{"compound": "LiNb₃O₈", "space_group": "#63", "system": "Ti substituting for Nb (Ti(Nb)), Wyckoff 4c, x = 0, y = 0.26, z = 0.25, in the chemical potential limit that most favors the defect", "method": "r²SCAN with HSE06 band edges", "defect formation energy at the valence band maximum (q = +2) [eV]": -0.99, "defect formation energy at the valence band maximum (q = -1) [eV]": 3.13}
{"compound": "Cu₃POSe₃", "space_group": "#8", "system": "F substituting for O (F(O)), defect formation energy minimized over growth conditions", "method": "r²SCAN with HSE06 band edges", "defect formation energy at the valence band maximum (q = +1) [eV]": 0.56}
{"compound": "ordered Sr₀.₇₅Ca₀.₂₅HfO₃", "space_group": "#6", "system": "Hf-site vacancy (V(Hf)), Wyckoff 2c, x = 0.49, y = 0.25, z = 0.97, in the chemical potential limit that most favors the defect", "method": "r²SCAN with HSE06 band edges", "defect formation energy at the valence band maximum (q = +3) [eV]": 2.81}
{"compound": "Ag₂₅Bi₃O₁₈", "space_group": "#147", "system": "Cl substituting for O (Cl(O)), 6g site (0.16, 0.46, 0.06), chemical potentials set by the decomposition products", "method": "r²SCAN with HSE06 band edges", "remark": "further charges may be stable", "defect formation energy at the valence band maximum (q = +1) [eV]": -0.19}